* orthorhombic TlAgZrTe3 (Cmc2_1): r2SCAN E_form -0.66 eV atom⁻¹
* tetragonal NaLi2NbS4 (I-42m): r2SCAN magnetic moment per atom 0.00 μB/atom
* orthorhombic SrGa2Si (Cmcm): r²SCAN+rVV10 volume 21.5 A^3/atom
* trigonal strontium hexaborate (P3_1): r²SCAN+rVV10 frequency of the lowest Γ-point optical mode 46 cm^-1, frequency of the highest optical mode at the Γ point (LO–TO splitting included) 1510 cm^-1